Calculated properties

LDA run on TiTaSi4 (space group C2/m), lattice parameters set to ZrTiSi4 values finished: electronic DOS in a window of about ±0.2 eV centered on the Fermi energy = 0.431 states/eV per atom
r²SCAN run on AlCuNi (space group Cmcm), ε_biax = +2.4% in the (010) plane finished: electronic DOS in a window of about ±0.2 eV centered on the Fermi energy = 0.289 states/eV per atom, E(ε) − E(0) = 11.69 meV atom⁻¹, average in-plane stress (tensile positive) = 6.428 GPa
HSE06 run on WZr2 (space group C2/m) finished: electronic DOS in a window of about ±0.2 eV centered on the Fermi energy = 1.013 states/eV per atom
r²SCAN run on InNiAu2Cu (space group P3m1) finished: electronic DOS in a window of about ±0.2 eV centered on the Fermi energy = 0.547 states/eV per atom, elastic stiffness c11 = 139.4 GPa, elastic stiffness c12 = 133.3 GPa, elastic stiffness c13 = 100.0 GPa, elastic stiffness c33 = 157.2 GPa, elastic stiffness c44 = 0.86 GPa
AM05+SOC run on Ni2CuAgO4 (space group P-6m2) finished: electronic DOS in a window of about ±0.2 eV centered on the Fermi energy = 0.612 states/eV per atom, largest local magnetic moment (spin contribution) = 0.564 Bohr magnetons, largest magnitude of the atomic orbital moment μL = 0.047 Bohr magnetons
LDA run on RuIrMoW (space group Pmmm) finished: electronic DOS in a window of about ±0.2 eV centered on the Fermi energy = 0.755 states/eV per atom, ⟨vF⟩ = 6.280 10⁵ m/s
r²SCAN run on Sn2Mg2Sr (space group I4/mmm), +2.4% [110] uniaxial strain finished: electronic DOS in a window of about ±0.2 eV centered on the Fermi energy = 0.271 states/eV per atom, E(ε) − E(0) = 2.252 meV atom⁻¹, stress along the uniaxial loading direction (positive for tension) = 1.057 GPa
vdW-DF3-opt2 run on Cu3HfS4 (space group I-42m), lattice parameters set to TiCu3S4 values finished: electronic DOS in a window of about ±0.2 eV centered on the Fermi energy = 1.022 states/eV per atom
SOGGA run on ordered Hf0.125Ti0.125Zr0.75 (space group Cmmm) finished: electronic DOS in a window of about ±0.2 eV centered on the Fermi energy = 1.576 states/eV per atom
vdW-DF3-opt2 run on CaPtGeSi2 (space group I4mm) finished: electronic DOS in a window of about ±0.2 eV centered on the Fermi energy = 0.282 states/eV per atom
optB88-vdW run on Ga2La3 (space group I4/mmm) finished: electronic DOS in a window of about ±0.2 eV centered on the Fermi energy = 1.061 states/eV per atom
HSE06 run on Ga2CuPdCa (space group I-4m2) finished: electronic DOS in a window of about ±0.2 eV centered on the Fermi energy = 0.353 states/eV per atom
WC run on Ru5NiFe2 (space group I4/mmm) finished: electronic DOS in a window of about ±0.2 eV centered on the Fermi energy = 1.249 states/eV per atom
HSE06 run on TaSi (space group I41/amd) finished: electronic DOS in a window of about ±0.2 eV centered on the Fermi energy = 0.491 states/eV per atom, ⟨vF⟩ = 6.254 10⁵ m/s
PBEsol run on AlGaAg2Sr (space group Imm2) finished: electronic DOS in a window of about ±0.2 eV centered on the Fermi energy = 0.500 states/eV per atom, Voigt–Reuss–Hill shear modulus = 17.95 GPa, Hill Young's modulus EH = 49.28 GPa, direction-averaged ωp = 5.299 eV, bulk resistivity × MFP, directional mean = 13.64 10⁻¹⁶ Ω m², Poisson's ratio (Hill) = 0.373
r²SCAN run on Ga2ZnZr (space group P4/mmm) finished: electronic DOS in a window of about ±0.2 eV centered on the Fermi energy = 0.239 states/eV per atom, ⟨vF⟩ = 8.984 10⁵ m/s, direction-averaged ωp = 6.041 eV, in-plane Drude plasma frequency = 5.966 eV, Drude ħω_p (c-axis component) = 6.186 eV, bulk resistivity × MFP, directional mean = 14.28 10⁻¹⁶ Ω m²
LAK run on AlTa (space group P-6m2) finished: electronic DOS in a window of about ±0.2 eV centered on the Fermi energy = 0.383 states/eV per atom, ⟨vF⟩ = 6.650 10⁵ m/s
r²SCAN run on TaRb2Cl3F (space group Immm) finished: electronic DOS in a window of about ±0.2 eV centered on the Fermi energy = 0.601 states/eV per atom
MS-PBEl run on Ga4NP2Sb (space group P3m1) finished: electronic DOS in a window of about ±0.2 eV centered on the Fermi energy = 0.110 states/eV per atom
LAK run on Mn2N (space group P63/mmc) finished: electronic DOS in a window of about ±0.2 eV centered on the Fermi energy = 0.887 states/eV per atom
r²SCAN run on AlZnB4 (space group Immm) finished: electronic DOS in a window of about ±0.2 eV centered on the Fermi energy = 0.122 states/eV per atom, direction-averaged ωp = 7.678 eV, bulk resistivity × MFP, directional mean = 11.20 10⁻¹⁶ Ω m²
PBEsol run on SrAlSi (space group P4/nmm), on the lattice of CaAlSi finished: electronic DOS in a window of about ±0.2 eV centered on the Fermi energy = 0.680 states/eV per atom, direction-averaged ωp = 4.074 eV, in-plane Drude plasma frequency = 4.470 eV, Drude ħω_p (c-axis component) = 3.134 eV, bulk resistivity × MFP, directional mean = 13.65 10⁻¹⁶ Ω m², ρλ perpendicular to the c-axis = 11.67 10⁻¹⁶ Ω m²
PBEsol run on Cu2AgPt (space group Cmmm) finished: electronic DOS in a window of about ±0.2 eV centered on the Fermi energy = 0.317 states/eV per atom, ⟨vF⟩ = 7.170 10⁵ m/s, Voigt–Reuss–Hill shear modulus = 58.26 GPa, Hill Young's modulus EH = 158.1 GPa, direction-averaged ωp = 6.274 eV, bulk resistivity × MFP, directional mean = 10.64 10⁻¹⁶ Ω m²
HSE06 run on ZnAgPt2 (space group Pmmm) finished: electronic DOS in a window of about ±0.2 eV centered on the Fermi energy = 0.267 states/eV per atom, ⟨vF⟩ = 10.31 10⁵ m/s